Computed values

beta-Si<sub>3</sub>N<sub>4</sub>, Si<sub>N</sub>-O<sub>N</sub> complex, -2 charge state, on the nitrogen site with 3 silicon neighbors between 1.73 and 1.74 Å by r²SCAN → Bader charge of N (one atom 2.8 Å from the defect's centre) -2.29 e, Bader charge of Si (one atom 3.2 Å from the defect's centre) 1.80 e, Bader charge of Si (one atom 3.3 Å from the defect's centre) 3.08 e, Bader charge of Si (one atom 3.5 Å from the defect's centre) 3.08 e, Bader charge of N (mean over 2 atoms 3.6 Å from the defect's centre) -2.29 e, Bader charge of N (mean over 2 atoms 4.0 Å from the defect's centre) -2.30 e